Computed values

Task: estimate the r²SCAN+U result for LiMn₂AsO₆ (R3).
Answer: magnetic moment 0.80 μB per atom

Q: What does r2SCAN meta-GGA give for K₂RuO₃ (Cmcm)?
A: The formation energy is -1.36 eV per atom.

Q: What does DFT (PBE) give for U₂FeP₂ (P6₃/mmc)?
A: The volume is 18.1 Å³ per atom.

Task: estimate the r²SCAN+rVV10 result for LiSr2AuP2 (Pmma).
Answer: formation energy -1.09 eV per atom

Q: What does r²SCAN+rVV10 give for LiTaAs₂ (I4̄2d)?
A: The volume is 24.9 Å³ per atom.

Q: What does r²SCAN+rVV10 give for La₄Pb₃ (I4̄3d)?
A: The density is 8.14 g/cm³, the cohesive energy is 4.59 eV/atom and the states at Fermi level is 0.053 per eV per atom.

Task: estimate the r²SCAN+rVV10 result for NiMnTc₂O₆ (R3̄).
Answer: formation energy -1.65 eV per atom

Q: What does r²SCAN+rVV10 give for Cs₃AuPb₄ (Pmmn)?
A: The formation energy is -0.37 eV per atom.